## Ba2CuO2Se in P4/mmm, absolute temperature 600 K
r2SCAN results
lattice thermal conductivity (a): 2.3 W/(m K)
lattice thermal conductivity (b): 2.3 W/(m K)
lattice thermal conductivity (c): 1.2 W/(m K)

## BaSnOTe in Pnma, absolute temperature 300 K
r2SCAN+rVV10 results
lattice thermal conductivity: 1.0 W/(m K)
isotopically pure lattice thermal conductivity: 1.0 W/(m K)
lattice thermal conductivity in 100 nm grains: 0.86 W/(m K)
lattice thermal diffusivity: 0.74 mm²/s
isochoric heat capacity: 1.38 MJ/(m³ K)
heat capacity weighted anharmonic linewidth percent of frequency: 2.7

## Ba5Nd8Mn4O21 in I4/m, at 300 K
r2SCAN+U results
lattice thermal conductivity (a): 0.92 W/(m K)
lattice thermal conductivity (b): 0.92 W/(m K)
lattice thermal conductivity (c): 1.5 W/(m K)

## antiperovskite Ca3PN in Pnma, absolute temperature 300 K
r2SCAN results
lattice thermal conductivity (a): 2.9 W/(m K)
lattice thermal conductivity (b): 3.6 W/(m K)
lattice thermal conductivity (c): 3.4 W/(m K)

## CaBiO3 in R3, at 300 K
r2SCAN results
lattice thermal conductivity (a): 3.7 W/(m K)
lattice thermal conductivity (b): 3.7 W/(m K)
lattice thermal conductivity (c): 3.4 W/(m K)

## CaIn2SnO6 in R3, absolute temperature 600 K
r2SCAN results
lattice thermal conductivity: 4.8 W/(m K)
isotopically pure lattice thermal conductivity: 4.9 W/(m K)
lattice thermal conductivity in 100 nm grains: 3.3 W/(m K)
lattice thermal diffusivity: 1.6 mm²/s
isochoric heat capacity: 2.98 MJ/(m³ K)
heat capacity weighted anharmonic linewidth percent of frequency: 3.9

## CoRhAsO6 in P-31c, absolute temperature 300 K
r2SCAN+U results
lattice thermal conductivity: 15 W/(m K)
isotopically pure lattice thermal conductivity: 15 W/(m K)
lattice thermal conductivity in 100 nm grains: 8.9 W/(m K)
lattice thermal diffusivity: 5.1 mm²/s
isochoric heat capacity: 2.93 MJ/(m³ K)
heat capacity weighted anharmonic linewidth percent of frequency: 1.1

## Ba2SnSb2 in Cmc21, absolute temperature 600 K
r2SCAN+rVV10 results
lattice thermal conductivity: 0.61 W/(m K)
isotopically pure lattice thermal conductivity: 0.61 W/(m K)
lattice thermal conductivity in 100 nm grains: 0.53 W/(m K)
lattice thermal diffusivity: 0.56 mm²/s
isochoric heat capacity: 1.09 MJ/(m³ K)
heat capacity weighted anharmonic linewidth percent of frequency: 4.8

## chalcopyrite-type silver iron sulfide, absolute temperature 300 K
r2SCAN results
lattice thermal conductivity (a): 1.2 W/(m K)
lattice thermal conductivity (b): 1.2 W/(m K)
lattice thermal conductivity (c): 1.1 W/(m K)

## ytterbium pyrogermanate (Yb2Ge2O7) in Fd-3m, absolute temperature 300 K
r2SCAN results
lattice thermal conductivity: 7.1 W/(m K)
isotopically pure lattice thermal conductivity: 7.2 W/(m K)
lattice thermal conductivity in 100 nm grains: 4.2 W/(m K)
lattice thermal diffusivity: 2.5 mm²/s
isochoric heat capacity: 2.85 MJ/(m³ K)
heat capacity weighted anharmonic linewidth percent of frequency: 2.0

## TeS2 in C2, at 300 K
r2SCAN+rVV10 results
lattice thermal conductivity (a): 0.89 W/(m K)
lattice thermal conductivity (b): 2.0 W/(m K)
lattice thermal conductivity (c): 4.2 W/(m K)

## K2MgSn2S6 in C2/m, absolute temperature 600 K
r2SCAN+rVV10 results
lattice thermal conductivity (a): 1.5 W/(m K)
lattice thermal conductivity (b): 1.4 W/(m K)
lattice thermal conductivity (c): 0.76 W/(m K)

## BiB2O4F in P32, at 600 K
r2SCAN results
lattice thermal conductivity: 1.7 W/(m K)
isotopically pure lattice thermal conductivity: 1.7 W/(m K)
lattice thermal conductivity in 100 nm grains: 1.5 W/(m K)
lattice thermal diffusivity: 0.51 mm²/s
isochoric heat capacity: 3.30 MJ/(m³ K)
heat capacity weighted anharmonic linewidth percent of frequency: 4.1

## Ni2FeRhO6 in R3, absolute temperature 600 K
r2SCAN+U results
lattice thermal conductivity: 6.0 W/(m K)
isotopically pure lattice thermal conductivity: 6.1 W/(m K)
lattice thermal conductivity in 100 nm grains: 4.5 W/(m K)
lattice thermal diffusivity: 1.6 mm²/s
isochoric heat capacity: 3.88 MJ/(m³ K)
heat capacity weighted anharmonic linewidth percent of frequency: 3.0

## Ba2Cu7(AsO4)6 in P-1, at 600 K
r2SCAN results
lattice thermal conductivity: 1.3 W/(m K)
isotopically pure lattice thermal conductivity: 1.3 W/(m K)
lattice thermal conductivity in 100 nm grains: 1.2 W/(m K)
lattice thermal diffusivity: 0.43 mm²/s
isochoric heat capacity: 2.94 MJ/(m³ K)
heat capacity weighted anharmonic linewidth percent of frequency: 6.5

## V3Se4 in C2/m, absolute temperature 600 K
r2SCAN results
lattice thermal conductivity: 3.6 W/(m K)
isotopically pure lattice thermal conductivity: 3.7 W/(m K)
lattice thermal conductivity in 100 nm grains: 2.9 W/(m K)
lattice thermal diffusivity: 1.7 mm²/s
isochoric heat capacity: 2.10 MJ/(m³ K)
heat capacity weighted anharmonic linewidth percent of frequency: 1.9